When bis(ethylcyclopentadienyl)ruthenium adsorbed on a full inhibitor layer of hexamethyldisilazane (bound by SiMe3(NHSiMe3) → Si2C6H18N* + ½ H2; 1.7 per nm²) on bare (100) face of TiN (1.78 nm² supercell) is calculated with r²SCAN+rVV10 (remark: its electronic state is in doubt), the shortest adsorbate–surface H–Ti distance (H of the adsorbate, Ti of the surface) is 2.71 Å, the z-position of the precursor Ru relative to the top heavy atom of the undisturbed layer is 1.7 Å and the Bader charge of the adsorbate is -0.01 e.
We ran r²SCAN+rVV10 on H2 adsorbed on a-TiO2 substrate with 4.1 OH per nm² after the Ru(PhEt)(Et-chd) precursor has reacted with a surface O-H group to give bound O-Ru(PhEt)(Et-chd·H) (1.46 nm² supercell) (remark: one patch of a glass that a learned potential made; the precursor's own reaction is doubtful) and found that its shortest adsorbate–surface H–Ti distance (H of the adsorbate, Ti of the surface) is 3.48 Å and its Bader charge of the adsorbate is 0.00 e.